Simulation summary

Within PBE, rhombohedral ordered Hg0.5Cd0.5CO3 (#148) (under biaxial strain of +4.5% in the (0001) plane) (remark: doubtful) is found to have a total energy per atom referenced to zero strain of 19.97 meV per atom.

orthorhombic Pd3Au3Sn2 (#25) (biaxially strained by -2.4% in the (001) plane, cell otherwise fixed) was studied in r²SCAN (remark: doubtful), where its total energy per atom referenced to zero strain equals 20.55 meV per atom.

Within GFN1-xTB (tight binding), GaAlP2 (P-4m2) (+0.75% uniaxial strain along [001]) is found to have a total energy per atom referenced to zero strain of 0.264 meV per atom and a σ (uniaxial, tension positive) of 0.524 GPa.

Within PET-MAD-S 1.6 (machine-learned potential), tetragonal ordered Na0.5Li0.5Cl (#123) (under biaxial strain of -1.5% in the (001) plane) is found to have a total energy per atom referenced to zero strain of 2.071 meV per atom and a mean in-plane normal stress in the tension-positive convention of -1.170 GPa.